Calculated properties

r²SCAN gives polar orthorhombic (Pca21) ZrO2 with Sb on 18.8% of the cation sites and compensating vacancies on 4.69% of the O sites (σ = 0, single SQS configuration, Zr26Sb6O61) (remark: not checked against measurements) a lattice constant a of 5.369 Å, a lattice constant b of 5.115 Å and a lattice constant c of 5.154 Å.

r²SCAN gives polar orthorhombic (Pca21) Hf0.25Zr0.75O2 with Y on 12.5% of the cation sites and compensating vacancies on 3.12% of the O sites (stress-free, one quasi-random Zr21Hf7Y4O62 cell) (remark: not checked against measurements; a more distorted form of the stress-free polar phase is lower) a lattice constant a of 5.270 Å, a lattice constant b of 5.116 Å and a lattice constant c of 5.141 Å.

r²SCAN+rVV10 predicts that In-doped wurtzite GaN with In on 8.33% of cation sites ((0001) film, +1% biaxial strain, one Ga44In4N48 SQS) (remark: not checked against measurements) has a lattice constant a of 3.239 Å and a lattice constant c of 5.190 Å.

r²SCAN+rVV10 gives Mg-doped layered hexagonal ZnO (66.7% of cation sites, layers held flat) (Mg32Zn16O48 SQS supercell, one configuration, coherent with wurtzite (0001) at +1% biaxial strain) (remark: not checked against measurements) a lattice constant a of 3.290 Å and a lattice constant c of 4.445 Å.